Calculations on rhombohedral BaNiCuGa (R3m, #160) with DFT (r2SCAN) yield a reflectivity at 450 nm of 49 %, a reflectivity at 550 nm of 55 %, a reflectivity at 633 nm of 56 % and a reflectivity at 650 nm of 55 %.

With r2SCAN+U shifted to the HSE06 gap, we obtain for Ba3Ti2VO8 (P-3m1) a n∞ of 2.05, a high-frequency dielectric constant of 4.18, a refractive index n (λ = 589 nm) of 2.13, a birefringence in the long-wavelength limit of 0.073, a birefringence value (Δn) at λ = 589 nm of 0.065 and a Vd of 14.